First-principles data

According to r2SCAN, the yttrium scandium antimonide YScSb (space group P4/nmm, tetragonal) (remark: the magnetic order is undecided) has a maximum on-site magnetic moment of 0.30 μ_B, a Js of 0.05 T, an abs(P(EF)) of 24 % and a lowest energy among non-FM spin configurations, referenced to FM of 1 meV per magnetic atom.
According to PBEsol, AlB2-type uranium disilicide has a maximum on-site magnetic moment of 1.48 μ_B, a Js of 0.00 T, an abs(P(EF)) of 0.00 % and a lowest energy among non-FM spin configurations, referenced to FM of -12 meV per magnetic atom.
According to r2SCAN+U, NaFeAs2O7 (space group P21/c) has a maximum on-site magnetic moment of 4.03 μ_B, a Js of 0.00 T and a lowest energy among non-FM spin configurations, referenced to FM of -17 meV per magnetic atom.
At the r2SCAN+U level, Ga4V2O9 (space group P-3c1) shows a maximum on-site magnetic moment of 1.53 μ_B, a Js of 0.00 T and a lowest energy among non-FM spin configurations, referenced to FM of -3 meV per magnetic atom.
According to r2SCAN, Eu3H (space group P63/mcm) has a maximum on-site magnetic moment of 6.84 μ_B, a Js of 0.00 T, an abs(P(EF)) of 0.00 % and a lowest energy among non-FM spin configurations, referenced to FM of -8 meV per magnetic atom.
At the r2SCAN level, MnAl4 intermetallic (space group I4/m, tetragonal) shows a maximum on-site magnetic moment of 3.14 μ_B, a Js of 0.00 T, an abs(P(EF)) of 0.00 % and a lowest energy among non-FM spin configurations, referenced to FM of -152 meV per magnetic atom.
According to r2SCAN+U, cesium tetrafluoromanganate(II) (space group I4/mmm, tetragonal) has a maximum on-site magnetic moment of 4.23 μ_B, a Js of 0.00 T and a lowest energy among non-FM spin configurations, referenced to FM of -17 meV per magnetic atom.
At the r2SCAN+rVV10 level, ScZr2In (space group P4/mmm) shows a maximum on-site magnetic moment of 0.38 μ_B, a Js of 0.00 T, an abs(P(EF)) of 0.00 % and a lowest energy among non-FM spin configurations, referenced to FM of -9 meV per magnetic atom.
According to r2SCAN, the potassium vanadium oxide KV4O10 (space group Cmcm, orthorhombic) (remark: the magnetic order is undecided) has a maximum on-site magnetic moment of 0.24 μ_B, a Js of 0.00 T, an abs(P(EF)) of 0.00 % and a lowest energy among non-FM spin configurations, referenced to FM of -1 meV per magnetic atom.
At the r2SCAN level, the lanthanum gallium hafnium oxide La7Ga16HfO36 (space group P1, triclinic) (remark: the magnetic order is undecided) shows a maximum on-site magnetic moment of 0.07 μ_B and a Js of 0.02 T.
At the r2SCAN level, Mn3Fe3Ga2 intermetallic (space group Pmmm, orthorhombic) shows a maximum on-site magnetic moment of 3.41 μ_B, a Js of 0.00 T, an abs(P(EF)) of 0.00 % and a lowest energy among non-FM spin configurations, referenced to FM of -14 meV per magnetic atom.
According to r2SCAN+rVV10, Fe3Co intermetallic (space group P4/mmm, tetragonal) has a maximum on-site magnetic moment of 2.86 μ_B, a Js of 2.50 T, an abs(P(EF)) of 17 % and a lowest energy among non-FM spin configurations, referenced to FM of 222 meV per magnetic atom. Experiment gives Fe3Co (phase not stated) a saturation magnetisation of 2.504 T (298 K).
At the HSE06 level, CaMnTeO6 (space group P312, trigonal) shows a maximum on-site magnetic moment of 2.60 μ_B, a Js of 0.00 T and a lowest energy among non-FM spin configurations, referenced to FM of -2 meV per magnetic atom.
At the r2SCAN+U level, Ca7Ce8Re8GaH48 (space group Imm2, orthorhombic) (remark: the magnetic order is undecided) shows a maximum on-site magnetic moment of 1.00 μ_B and a Js of 0.10 T.
At the r2SCAN+D4 level, Y4As3 (space group R-3m) shows a maximum on-site magnetic moment of 0.06 μ_B, a Js of 0.00 T, an abs(P(EF)) of 0.00 % and a lowest energy among non-FM spin configurations, referenced to FM of -5 meV per magnetic atom.
At the r2SCAN+rVV10 level, the scandium telluride Sc5Te2 (space group C2/m, monoclinic) (remark: the magnetic order is undecided) shows a maximum on-site magnetic moment of 0.51 μ_B, a Js of 0.13 T and an abs(P(EF)) of 21 %.
According to r2SCAN, the silver aluminum oxide AgAl31O48 (space group R3, rhombohedral) (remark: the magnetic order is undecided) has a maximum on-site magnetic moment of 0.77 μ_B, a Js of 0.03 T and a lowest energy among non-FM spin configurations, referenced to FM of 0.0 meV per magnetic atom.
According to r2SCAN, the uranium platinum silicide UPt2Si (space group Pnma, orthorhombic) has a maximum on-site magnetic moment of 2.23 μ_B, a Js of 0.00 T, an abs(P(EF)) of 0.00 % and a lowest energy among non-FM spin configurations, referenced to FM of -17 meV per magnetic atom.
At the r2SCAN level, TbHf15Ti16Al16 intermetallic (space group P-3m1, trigonal) (remark: 4f moments left out) shows a maximum on-site magnetic moment of 0.55 μ_B, a Js of 0.00 T, an abs(P(EF)) of 0.00 % and a lowest energy among non-FM spin configurations, referenced to FM of -4 meV per magnetic atom.
At the r2SCAN level, Y3NiSi3 (space group Imm2) (remark: the magnetic order is undecided) shows a maximum on-site magnetic moment of 0.11 μ_B, a Js of 0.06 T and an abs(P(EF)) of 20 %.
According to r2SCANh, the scandium tungsten molybdenum oxide Sc11W12MoO48 (space group P2/m, monoclinic) (remark: the magnetic order is undecided) has a maximum on-site magnetic moment of 1.60 μ_B, a Js of 0.21 T and a lowest energy among non-FM spin configurations, referenced to FM of 8 meV per magnetic atom.
At the r2SCAN level, the neodymium manganese silicide NdMn4Si2 (space group P42/mnm, tetragonal) (remark: 4f moments left out) shows a maximum on-site magnetic moment of 3.59 μ_B, a Js of 0.00 T, an abs(P(EF)) of 0.00 % and a lowest energy among non-FM spin configurations, referenced to FM of -208 meV per magnetic atom.
According to r2SCAN, MoBe8Si7As12P4 (space group P1, triclinic) (remark: the magnetic order is undecided) has a maximum on-site magnetic moment of 1.25 μ_B, a Js of 0.04 T and a lowest energy among non-FM spin configurations, referenced to FM of -3 meV per magnetic atom.
According to r2SCAN, the yttrium nickel silicide YNi3Si2 (space group C2/m, monoclinic) (remark: the magnetic order is undecided) has a maximum on-site magnetic moment of 0.26 μ_B, a Js of 0.04 T, an abs(P(EF)) of 0.00 % and a lowest energy among non-FM spin configurations, referenced to FM of 2 meV per magnetic atom.